DFT results

Mg₁₆ThSi₇O₃₂ (P4̄3m) by r²SCAN0 → volume 9.7 Å³/atom